{"compound": "unsupported (010) nanosheet comprising 6 cationic layers of m-ZrO2 (P21/c)", "system": "with 1 × (3 O replaced by 2 N) on each face per 27 Å² cell", "method": "r2SCAN+rVV10", "remark": "the same calculation in HSE06 missed its lab check; the k-mesh can miss a band edge", "IE from the bulk valence band edge (two-face mean) [eV]": 6.13}
{"compound": "freestanding (001)-oriented antipolar Pbca Hf0.5Zr0.5O2 thin film with a thickness of 2 cation layers", "system": "indexed on a 10.0 × 5.2 × 5.1 Å cell, Hf and Zr in alternate planes, bare", "method": "HSE06 on r2SCAN+rVV10 geometries", "remark": "not checked against measurements; the film left that phase as it relaxed, and what it became depends on the search; the k-mesh can miss a band edge", "ionisation potential averaged over the two faces [eV]": 8.87, "E_vac − E_CBM averaged over both faces [eV]": 2.64, "calculated band gap Eg (counting any surface states) [eV]": 6.23}